With DFT (r2SCAN), we obtain for CoNiGeSi [Pmn2₁] (on the lattice of IrNiGeSi) an electron-phonon mass enhancement parameter λ of 0.274 and an electron mean free path at 300 K of 7.082 nm. With DFT-PBEsol, we obtain for PdSnTe [F4̄3m] (remark: doubtful) an electron-phonon mass enhancement parameter λ of 0.158 and an electron mean free path at 300 K of 13.76 nm. Calculations on TaNbW₂C₂ [Pm] with DFT (r2SCAN) yield an electron-phonon mass enhancement parameter λ of 0.387 and an electron mean free path at 300 K of 8.459 nm. With DFT (r2SCAN), we obtain for La₂CuAl₃ [Cm] (remark: doubtful) an electron-phonon mass enhancement parameter λ of 0.230 and an electron mean free path at 300 K of 9.925 nm. With DFT-PBEsol, we obtain for ZrNbV4 [F-43m] (on the lattice of TaNbV4) (remark: doubtful) an electron-phonon mass enhancement parameter λ of 0.926 and an electron mean free path at 300 K of 1.302 nm. Calculations on TaPd₂ [Immm] with DFT (r2SCAN) yield an electron-phonon mass enhancement parameter λ of 0.580 and an electron mean free path at 300 K of 7.896 nm. Calculations on MgY₂Ag [Fm3̄m] with DFT (r2SCAN) yield an electron-phonon mass enhancement parameter λ of 0.573 and an electron mean free path at 300 K of 3.146 nm. Calculations on cobalt disilicide [Cmce] with DFT (r2SCAN) yield an electron-phonon mass enhancement parameter λ of 0.164 and an electron mean free path at 300 K of 20.16 nm. With DFT (r2SCAN), we obtain for TiNb₂C₂ [Immm] an electron-phonon mass enhancement parameter λ of 0.407 and an electron mean free path at 300 K of 5.739 nm. Calculations on BaIr₂B₂ [Fddd] with DFT (r2SCAN) yield an electron-phonon mass enhancement parameter λ of 0.266 and an electron mean free path at 300 K of 8.547 nm. With DFT-PBEsol, we obtain for IrAl₃ [Cmcm] an electron-phonon mass enhancement parameter λ of 0.231 and an electron mean free path at 300 K of 14.66 nm. Calculations on ZrTa3C4 [Cmmm] with DFT (r2SCAN) yield an electron-phonon mass enhancement parameter λ of 0.781 and an electron mean free path at 300 K of 4.395 nm. With DFT (r2SCAN), we obtain for YLaSi2 [Pmc21] an electron-phonon mass enhancement parameter λ of 0.363 and an electron mean free path at 300 K of 4.434 nm. With DFT-PBEsol, we obtain for Li₂MgCd [Fm3̄m] (on the lattice of Li2MgIn) an electron-phonon mass enhancement parameter λ of 0.403 and an electron mean free path at 300 K of 12.10 nm. With DFT (r2SCAN), we obtain for TiMoGe₄ [F222] an electron-phonon mass enhancement parameter λ of 0.462 and an electron mean free path at 300 K of 4.524 nm. With DFT (r2SCAN), we obtain for WV₃N₄ [Pmm2] an electron-phonon mass enhancement parameter λ of 0.131 and an electron mean free path at 300 K of 16.41 nm. With DFT (r2SCAN), we obtain for LaZnGe [Imma] an electron-phonon mass enhancement parameter λ of 0.490 and an electron mean free path at 300 K of 4.099 nm. With DFT-PBEsol, we obtain for Ir₂RhCu [Pmm2] (on the lattice of Ir2RhPt) an electron-phonon mass enhancement parameter λ of 0.390 and an electron mean free path at 300 K of 4.919 nm. With DFT (r2SCAN), we obtain for ZrTaSi [Fmmm] an electron-phonon mass enhancement parameter λ of 0.366 and an electron mean free path at 300 K of 5.789 nm. With DFT (r2SCAN), we obtain for VTiWSi₆ [P2] an electron-phonon mass enhancement parameter λ of 0.400 and an electron mean free path at 300 K of 6.476 nm. Calculations on Ti₃Sn [Pmmn] (on the lattice of Ti3Al) with DFT-PBEsol yield an electron-phonon mass enhancement parameter λ of 0.648 and an electron mean free path at 300 K of 1.821 nm. With DFT-PBEsol, we obtain for Nb₂CN [Amm2] an electron-phonon mass enhancement parameter λ of 0.626 and an electron mean free path at 300 K of 3.456 nm. Calculations on C54 titanium disilicide (+2.4% uniaxial strain along [001], other dimensions held) with DFT-PBEsol yield an electron-phonon mass enhancement parameter λ of 0.281 and an electron mean free path at 300 K of 11.15 nm. With DFT-PBEsol, we obtain for La₃AlO [Pm3̄m] (+3.38% shear strain between [110] and [001]) an electron-phonon mass enhancement parameter λ of 0.315 and an electron mean free path at 300 K of 7.948 nm. With DFT-PBEsol, we obtain for LuRu₂ [Fd3̄m] (remark: doubtful) an electron-phonon mass enhancement parameter λ of 0.792 and an electron mean free path at 300 K of 2.389 nm. With DFT (r2SCAN), we obtain for YNi₂B₂ [C2/c] an electron-phonon mass enhancement parameter λ of 0.493 and an electron mean free path at 300 K of 4.159 nm. Calculations on Sr₂Pt₂Sn [Immm] with DFT (r2SCAN) yield an electron-phonon mass enhancement parameter λ of 0.451 and an electron mean free path at 300 K of 6.119 nm. Calculations on YCuAl [C2/m] (on the lattice of YCuZn) with DFT (r2SCAN) yield an electron-phonon mass enhancement parameter λ of 0.461 and an electron mean free path at 300 K of 4.812 nm. Calculations on HfTaVSi₆ [P2] with DFT (r2SCAN) yield an electron-phonon mass enhancement parameter λ of 0.251 and an electron mean free path at 300 K of 13.76 nm. Calculations on W2Mo [Fmmm] with DFT-PBEsol yield an electron-phonon mass enhancement parameter λ of 0.334 and an electron mean free path at 300 K of 14.92 nm. Calculations on Rh₂PtCuAl₄ [C222] with DFT (r2SCAN) yield an electron-phonon mass enhancement parameter λ of 0.208 and an electron mean free path at 300 K of 14.94 nm. Calculations on W₃Mo [Immm] with DFT (r2SCAN) yield an electron-phonon mass enhancement parameter λ of 0.288 and an electron mean free path at 300 K of 17.09 nm.